First-principles data

Within PBEsol, Hf3GeO8 in Pmmm (on the lattice of Hf3WO8) is found to have an average nearest-neighbour interatomic distance of 2.133 Å and an average of the 8 shortest interatomic distances from the Ge site of 2.116 Å.
MnCd3O4 in P4/mmm was studied in PBE+U, where its total magnetic moment per atom equals 0.00 μB per atom.